First-principles data

| compound | symmetry | case | theory | remark | result |
|---|---|---|---|---|---|
| HZO (HfZrO₄) | Pc | Ga substituting for Hf, polar orthorhombic phase, Hf and Zr in alternate (001) planes, charge -1, atom: Hf with 7 O at 2.03 to 2.28 Å, 3.7 Å from the defect | r²SCAN | - | ground-state q_Bader(Hf) 2.66 e; shift in the QTAIM atomic charge of Hf from its value in the defect-free crystal -0.01 e |
| (101)-oriented α-cristobalite SiO₂ with a single-silanol surface concentration of 4.9 × 10¹⁴ cm⁻² | - | Hf atom (in C10H12HfLaO3; bonded to 3 O, and to 2 O of the surface) of the adsorbed product of the step Hf-O-H* + LaCp3 → Hf-O-La(C5H5)2* + CpH (earlier: HfCl4 binds at O-H and loses Cl as HCl, then H2O replaces the grafted group's Cl with OH, releasing HCl (three times)), adsorption density 0.61 nm⁻² | r2SCAN on r2SCAN+rVV10 geometries | the product may have lower forms; less sure, as electrons probably drifted into a level that the hole pulls down | Bader charge of Hf with the core hole (hole charge included) 2.75 e; increase in the adsorbate's Bader electron population with the core hole (an overestimate of the charge transfer) 0.30 |
| monoclinic HfO2 | P21/c | interstitial Cu, charge -1 | r²SCAN | - | Bader effective charge of an individual Hf atom at a distance of 4.4 Å from the defect center 2.63 e; Bader effective charge of an individual Hf atom at a distance of 4.8 Å from the defect center 2.65 e |
| hydrogen-passivated Si(100)-2×1 surface with a single H on every dimer atom | - | Hf atom (in C9H17HfN2; bonded to 2 N and 5 C, and to Si of the surface) of the adsorbed product of the step Si-H* + HfCp(NMe2)3 → Si-Hf(C5H5)(NMe2)2* + HNMe2, adsorption density 0.85 nm⁻² | r2SCAN on r2SCAN+rVV10 geometries | the product may have lower forms | ground-state partial charge on Hf from Bader analysis 2.11 e; Bader charge of Hf with the core hole (hole charge included) 1.91 e; increase in the adsorbate's Bader electron population with the core hole (an overestimate of the charge transfer) 0.45 |
| InGaZnO4 | P2/m | Hf on In's site next to interstitial O, Ga and Zn ordered in rows, charge -1, on the O site with 1 Zn at 1.98 Å and 3 In at 2.15 to 2.17 Å and the In site with 6 O at 2.15 to 2.21 Å, atom: Hf with 7 O at 2.04 to 2.26 Å, part of the defect | r²SCAN | - | ground-state q_Bader(Hf) 2.62 e |
| Cu | Fm-3m | Hf on Cu's site at the intrinsic stacking fault on (111) | r²SCAN | - | Q_Bader(Hf), site nearest the fault plane 1.56 e; nearest-neighbor distance of Hf on the site nearest the fault plane 2.61 angstrom; net atomic charge of Hf from Bader analysis, far from the fault 1.55 e; Hf nearest-neighbour distance far from the fault plane 2.608 angstrom; relaxation volume Ω_rel in the bulk-like region distant from the fault 10.9 Å³ |
| (0001) face of SiC (4H polytype) bearing one OH per uppermost Si atom | - | Hf atom (in C6H18HfN3; bonded to 3 N, and to 3 O of the surface) of the adsorbed product of the step O-H* + Hf(NMe2)4 → O-Hf(NMe2)3* + HNMe2, adsorption density 1.02 nm⁻² | r2SCAN on r2SCAN+rVV10 geometries | an idealized termination; the product may have lower forms | ground-state partial charge on Hf from Bader analysis 2.50 e; Bader charge of Hf with the core hole (hole charge included) 2.53 e; increase in the adsorbate's Bader electron population with the core hole (an overestimate of the charge transfer) 0.28 |
| monoclinic HfO2(010) between TiN(001) electrodes | - | Hf atom (bonded to 3 O at 1.92 to 2.04 Å and 1 N at 1.95 Å; bonded to the added N; 3.0 Å into the monoclinic HfO2(010) from the electrode's outer plane) at N on O's site (2.1 Å into the monoclinic HfO2(010) from the electrode's outer plane) in a stack | r²SCAN | one small model of the interface; the stack has a lower, rebuilt form; includes a wider rearrangement of the stack; atoms move off their sites | Bader partial charge q of hafnium (ground state) 2.52 e; increase in electron population on the core-hole atom from states within about 1 eV of the Fermi energy 0.37 |